First-principles data

compound & space group & method & result \\
\hline
MgPtPdSi & F-43m & SevenNet-l3i5 (machine-learned potential) & formation energy -0.62 eV/atom \\
Ni4Al3In5 & P-43m & HSE06 & highest zone-centre vibration of the computed cell 244.5 cm⁻¹; energy of mixing from NiIn2 and NiAl2 in the Fm-3m structure 59.39 meV/atom \\
Ta₂NiSi₂ & Immm, orthorhombic & r2SCAN & lowest optical phonon at the zone centre (negative if imaginary) 90.61 cm⁻¹ \\
Ca₂AuO₂Br & R-3m, rhombohedral & vdW-DF3-opt2 & bulk modulus 63 GPa \\